Calculated properties

binary-encounter-Bethe (BEB) theory on G0W0 levels//ωB97X-D3(BJ) run on gaseous SiF3(OAc), name: (acetato)trifluorosilane (remark: not checked against measurements) finished: electron energy at which the ionization cross section peaks = 102 eV
DD-PBE0 on HSE06 geometries run on m-ZrO₂, (Oᵢ–Nb(Zr)) defect complex, charge 0, spin 1/2, about C1 symmetry, nucleus: Zr with 7 O at 2.06 to 2.30 Å, 3.13 Å from the atom with the most spin (remark: this charge is never the stable one; the isotropic part lacks core polarization) finished: ⁹¹Zr anisotropic hyperfine coupling constant b (A∥ = a + 2b) = 0.22 MHz
r2SCAN on r2SCAN+rVV10 geometries run on amorphous Al₂O₃ with 7.2 OH groups/nm², C atom (bonded to 4 C; one of 2 alike) of intact adsorbed 2,2,6,6-tetramethyl-3,5-heptanedione (enol), adsorbate coverage of 0.45 per nm² (remark: one small patch, and a learned potential made the glass; the surface is metastable, as it has a lower form) finished: C Bader charge (ground state) = 0.07 e, Bader charge on C in the core-hole state, including the charge of the hole = -1.01 e, adsorbate Bader electron gain in the core-hole state (overstates charge transfer) = 0.07, range of initial-state C 1s core-level shifts among like atoms (max − min) = 0.25 eV
r2SCAN ΔSCF on r2SCAN+rVV10 geometries run on monoclinic HfO₂(1̄11) hydroxylated to 2.3 bridged and 2.3 terminal OH groups/nm², F atom (bonded to Si, and to Hf of the surface) of intact adsorbed SiMe3F, adsorbate coverage of 0.76 per nm² (remark: its lab check passed, but had no case like this; at best metastable, as a reacted form is lower) finished: BE(F 1s) relative to E_vac of the surface prior to adsorption (single-line experimental calibration) = 692.24 eV
harmonic transition-state theory on r2SCAN+rVV10//rev-vdW-DF2 run on the reaction Cu(cyclo[CCHCHCHCH])* → Cu* + cyclo[CCHCHCHCH]* on Cu(111) (remark: the same calculation in rev-vdW-DF2 missed its lab check on barriers; an adsorbate's ring lies on the surface, and has nearly left its metal) finished: log10 of the forward rate coefficient in s⁻¹ at 200 °C = 5.0, log10 of the forward rate coefficient in s⁻¹ at 300 °C = 6.3, log10 of the forward rate coefficient in s⁻¹ at 400 °C = 7.2
r2SCAN on HSE06 geometries run on monoclinic Ga₂O₃, (Sn(Ga)–N(O)) defect complex, charge +1, spin 1/2, on the Ga site with 6 O at a mean 2.00 Å and the O site with 3 Ga at a mean 1.87 Å, about Cs symmetry, nucleus: O with 3 Ga at 1.82 to 1.95 Å, 2.93 Å from the atom with the most spin, mean of 2 alike (remark: in a test radical the isotropic part was over 25% off the all-electron value) finished: isotropic hyperfine parameter a for ¹⁷O = -1.29 MHz, uniaxial hyperfine constant b of the oxygen-17 nucleus (A∥ = a + 2b) = -2.66 MHz
GGA-PBEsol run on Si₀.₂₅Ge₀.₇₅(001)-(2×1) with all other surface sites capped by H, band of the antisymmetric B-H stretch of BH2 bonded to two Si (one mode per cell) at the reacting site after the step B2H6(g) → BH3* + BH3(g) (at the two atoms of one dimer (bare Si and bare Si)), 2.5 nm² surface cell (remark: not checked against measurements; the product may have lower forms) finished: IIR per cell (E ⊥ surface) = 0.0 km/mol
r2SCAN+rVV10 run on freestanding (101)-oriented rutile TiO₂ (P42/mnm) film 6 cation layers thick, 2×1 supercell of 50 Å², on each face 1 O sites each replaced by 2 Cl (remark: not checked against measurements) finished: mean cation Bader charge QB in cation layer 1 from the surface, averaged over the upper and lower faces = 2.27 e, mean cation Bader charge QB in cation layer 2 from the surface, averaged over the upper and lower faces = 2.35 e, mean cation Bader charge QB in cation layer 3 from the surface, averaged over the upper and lower faces = 2.36 e